[HSE06 on r2SCAN geometries] InGaZnO4 (amorphous, low density, 5.24 g/cm³), O atom (bonded to 1 In and 2 Ga at 1.82 to 2.14 Å), non-defective cell, melt-quench realization 1 (remark: such values missed their lab check; a learned potential made the glass): nuclear quadrupole coupling constant C_Q of ¹⁷O = 5.29 MHz